polar orthorhombic hafnium dioxide in Pca21, strontium at the hafnium position neighboring zirconium at the hafnium position
functional: DFT-HSE06
binding energy (positive if they attract) (Fermi level at mid-gap): 0.01 eV
binding energy (positive if they attract) (Fermi level at the conduction band's bottom): -0.40 eV
binding energy (positive if they attract) (between neutral defects): 0.04 eV

monoclinic ZrO2 in P21/c, F on O's site next to Y on Zr's site
functional: PBE0
binding energy (positive if they attract) (F_O(+1) + Y_Zr(0) → F_O–Y_Zr(+1)): 0.23 eV
binding energy (positive if they attract) (F_O(+1) + Y_Zr(-1) → F_O–Y_Zr(0)): 0.44 eV
binding energy (positive if they attract) (F_O(0) + Y_Zr(-1) → F_O–Y_Zr(-1)): 0.34 eV

alpha-aluminium oxide in R-3c, gallium at the aluminum position neighboring a missing oxygen atom
functional: DFT-HSE06
binding energy (positive if they attract) (Fermi level at the valence band's top): 0.07 eV
binding energy (positive if they attract) (Fermi level at mid-gap): 1.29 eV
binding energy (positive if they attract) (between neutral defects): 1.29 eV

β-gallia in C2/m, titanium at the gallium position neighboring a missing gallium atom
functional: DFT-HSE06
remark: v_Ga(+2) can rearrange into a lower defect; the host may rearrange around v_Ga(+2); v_Ga can rearrange into a lower defect
binding energy (positive if they attract) (Fermi level at the host's own trapped hole's level): -1.46 eV